Task: estimate the PBEsol result for a (111)-oriented Mg3P2 surface [#224] (thickness t = 6.9 Å).
Answer: ionization potential 4.27 eV

Q: What does PBE give for the (100) surface of γ''-Ni3Nb [I4/mmm] (5.5 Å film)?
A: The mean distance to the nearest neighbour is 2.508 Å, the distance between the film's outermost nuclei is 3.642 Å and the shortest distance between two atoms is 2.484 Å.

Task: estimate the PBE result for chlorine incorporated on the oxygen sublattice (Cl_O) (site 3 of 3) in Mg4ZnO5 [#166] (1/20 substitution) (remark: doubtful).
Answer: net spin moment of the cell 0.125 μB and largest spin moment on one atom 0.017 μB

Task: estimate the PBEsol result for SrCl2 [#189].
Answer: static dielectric constant 14.0
When SrCl2 (fluorite, Fm-3m) is measured, the static permittivity is 9.2 (298 K).

Task: estimate the r2SCAN+rVV10 result for N substituting for C in rhombohedral graphite (C) [R-3m] (6.25% N).
Answer: calculated gap between filled and empty levels 0.000 eV

Task: estimate the PBEsol result for a (0001)-oriented Ni9Al2Ge surface [#164] (thickness t = 6.1 Å).
Answer: surface energy 2.26 J/m2

Q: What does PET-OMat-S (machine-learned potential) give for a (11-20)-oriented AuAg3 surface [#166] (thickness t = 4.4 Å)?
A: The surface energy is 0.88 J/m2.

Q: What does LDA give for a two-dimensional structure of GeBi2I2 [#166] (N = 2 layers)?
A: The work function is 5.04 eV.

Q: What does MACE-MPA-0+D3(BJ) (machine-learned potential) give for a sheet of CaH2O2 [P-3m1] (2 layers)?
A: The cleavage energy is 0.41 J/m2.

Task: estimate the PBEsol result for In2TeS2 [Cc].
Answer: mean distance from S to its 2 nearest neighbours 2.471 Å and mean distance from Te to its 2 nearest neighbours 2.806 Å

Task: estimate the PBEsol result for a (010)-oriented TiTaSi4 surface [#38] (thickness t = 7.1 Å).
Answer: density of states within about 0.2 eV of the Fermi level 0.465 states/eV per atom

Task: estimate the PBE result for ZnCd3O4 [Pm-3m].
Answer: shear modulus (Hill average) 46.47 GPa, Young's modulus (Hill average) 124.8 GPa, Poisson's ratio (Hill average) 0.343, longitudinal speed of sound in a polycrystal 5.079 km/s, transverse speed of sound in a polycrystal 2.481 km/s and elastic Debye temperature 354.5 K

Task: estimate the PBE result for a (110)-oriented C1b NiMnSb surface (thickness t = 4.2 Å).
Answer: density of states within about 0.2 eV of the Fermi level 0.663 states/eV per atom, spin polarisation near the Fermi level 63.76 % and largest spin moment on one atom 3.799 μB

Q: What does PBEsol give for oxygen incorporated on the carbon sublattice (O_C) (site 2 of 2) in Hf4C3N [#166] (1/12 substitution)?
A: The lattice constant a is 3.235 Å, the lattice constant c is 31.66 Å, the mean distance from the doped site to its 6 nearest neighbours is 2.329 Å and the change in volume per atom is -0.522 %.

Task: estimate the PBE result for the (010) surface of Ag2O3 [Fdd2] (9.6 Å film).
Answer: ionization potential 6.83 eV

Task: estimate the r²SCAN result for Co substituting for Ru (next to 6 Ge, 6 Ru and 1 Si) in Ru4Ge3Si [R3] (1 in 16) (remark: doubtful: the moment doesn't fit the electron count, so bands are partly filled on this k-mesh).
Answer: calculated gap between filled and empty levels 0.000 eV